When HfOsP [P-62m] is calculated with r2SCAN, the ⟨ε2^inter⟩ (800–2500 nm) is 26. We ran r2SCAN on Rh₄Pt₃Sn [C2/m] and found that its ⟨ε2^inter⟩ (800–2500 nm) is 85. When LiRhH₃ [Pm-3m] is calculated with r2SCAN, the ⟨ε2^inter⟩ (800–2500 nm) is 4.0. We ran r2SCAN on MoRhPt [I4mm] and found that its ⟨ε2^inter⟩ (800–2500 nm) is 69. We ran r2SCAN on LaNiIrAs₂ [P4/nmm] and found that its ⟨ε2^inter⟩ (800–2500 nm) is 30. We ran r2SCAN+rVV10 on Ba₃Pd₂P₂ [Immm] and found that its ⟨ε2^inter⟩ (800–2500 nm) is 8.0. We ran r2SCAN on LaCuAgSi₂ [I-4m2] and found that its ⟨ε2^inter⟩ (800–2500 nm) is 20. When Mn8Ru [I4/mmm] is calculated with r2SCAN, the ⟨ε2^inter⟩ (800–2500 nm) is 38. We ran r2SCAN on La5Al2Ge2 [Cmce] and found that its ⟨ε2^inter⟩ (800–2500 nm) is 32. When La₂Ir₃PdSb₄ [P-4m2] is calculated with r2SCAN, the ⟨ε2^inter⟩ (800–2500 nm) is 27. When Hf₄Ir₇Si₆ [Im-3m] is calculated with r2SCAN, the ⟨ε2^inter⟩ (800–2500 nm) is 2.6. When MgTiCu₄Al₂ [P4/mmm] is calculated with r2SCAN, the ⟨ε2^inter⟩ (800–2500 nm) is 26. We ran r2SCAN on La₂CuAl₆Si₄ [R-3m] and found that its ⟨ε2^inter⟩ (800–2500 nm) is 18. We ran r2SCAN on SrCu₂Sn₂ [C2/m] and found that its ⟨ε2^inter⟩ (800–2500 nm) is 16. When Sr2NiSi3 [Pmm2] is calculated with r2SCAN, the ⟨ε2^inter⟩ (800–2500 nm) is 14. When ZrSn [Pnma] is calculated with r2SCAN, the ⟨ε2^inter⟩ (800–2500 nm) is 37. We ran r2SCAN on PdCu₂Ag [P4/mmm] and found that its ⟨ε2^inter⟩ (800–2500 nm) is 17. We ran r2SCAN on Ca₂Au₂Al₆Si₃ [I4mm] and found that its ⟨ε2^inter⟩ (800–2500 nm) is 32. When YMnRuC2 [I-4m2] is calculated with r2SCAN, the ⟨ε2^inter⟩ (800–2500 nm) is 23. We ran r2SCAN on MgAu₅ [P-62m] and found that its ⟨ε2^inter⟩ (800–2500 nm) is 34. When MgNiB₄ [Pbam] is calculated with r2SCAN, the ⟨ε2^inter⟩ (800–2500 nm) is 20. We ran r2SCAN on Sc2Ag2C [R-3m] and found that its ⟨ε2^inter⟩ (800–2500 nm) is 32. When Sc₄AuIn₃ [P4/mmm] is calculated with r2SCAN, the ⟨ε2^inter⟩ (800–2500 nm) is 29. When Sc₅MoRu₆ [Immm] is calculated with r2SCAN, the ⟨ε2^inter⟩ (800–2500 nm) is 21. We ran r2SCAN on PdCu₅ [C2/m] and found that its ⟨ε2^inter⟩ (800–2500 nm) is 20. We ran r2SCAN on Ti₄CrGa₃ [I4/mmm] and found that its ⟨ε2^inter⟩ (800–2500 nm) is 28. We ran r2SCAN on Nb2Ni9Zn [P4/mmm] and found that its ⟨ε2^inter⟩ (800–2500 nm) is 49. When Sc₂TaAl₉ [P4/mmm] is calculated with r2SCAN, the ⟨ε2^inter⟩ (800–2500 nm) is 35. We ran r2SCAN on Y₃Pt₇Ga₄ [C2/m] and found that its ⟨ε2^inter⟩ (800–2500 nm) is 38. When Ag₆Au₅In [Immm] is calculated with r2SCAN, the ⟨ε2^inter⟩ (800–2500 nm) is 21. We ran r2SCAN on LaFe₆Si₆ [P6/mmm] and found that its ⟨ε2^inter⟩ (800–2500 nm) is 36. We ran r2SCAN on Ta4PtSi [P4/mcc] and found that its ⟨ε2^inter⟩ (800–2500 nm) is 38.